Simulation summary

Calculations on Al₄CuRh (I422) (ε_[001] = -2%, uniaxial) with PET-OMAD-S (machine-learned potential) yield a cell volume per atom of 15 Å3/atom. With DFT-PBEsol, we obtain for GaAl2P2As (P3m1) a calculated lowest direct bandgap of 1.414 eV.